crystal, space group, system, theory, energy of substitution [eV]
bixbyite vanadium sesquioxide, -, "vanadium-site Mn (site 1 of 2), 1 of 16 replaced", PBEsol, 1.51
Mo2S2SeTe, P-6m2, "Se-site I, 1 of 6 replaced", r²SCAN+D3(BJ), 1.73